A surface O atom (bonded to H, and to Xe of the adsorbate; accepting an H bond from O, donating an H bond to O; 1.4 Å above the adsorbate-free surface's top heavy atom) beside reacted XeF2 (split into FHOXe (with OH from the slab, with no bond to the surface) and F (on Si)) on low-cristobalite SiO2 (101) facet terminated by single silanols at 4.9/nm² (coverage 0.61 per nm²) was studied in HSE06 ΔSCF on r2SCAN+rVV10 geometries (remark: its lab check passed, but had no case like this; other products may be lower), where its core-level O 1s binding energy (from the vacuum level of the adsorbate-free surface, calibrated to one measured line) equals 537.48 eV and its core-level O 1s binding-energy shift (relative to the substrate's own line) equals -0.47 eV.